Simulation summary

Q: What does optB86b-vdW give for single-layer ZrSe$_{2}$ stacked on polar single-layer Ga$_{2}$Se$_{3}$ with the α-In$_{2}$Se$_{3}$ structure ((1×1)/(1×1) heterostructure, polar layer lattice-matched by strain, upon switching its polarization from away from to toward ZrSe$_{2}$) (remark: not checked against measurements; rough, as the gap is nearly or fully closed)?
A: The energy difference per unit area (final minus initial) is 0.53 meV/Å^2, the shift of the ZrSe$_{2}$ valence band maximum relative to that of the polar layer is -0.738 eV and the change in the site-averaged electrostatic potential difference (ZrSe$_{2}$ minus polar layer) is 0.746 V.